Calculations on PdNi3Ag2Sn2 (Pm) with LDA yield a density of states within about 0.2 eV of the Fermi level of 0.600 states/eV per atom.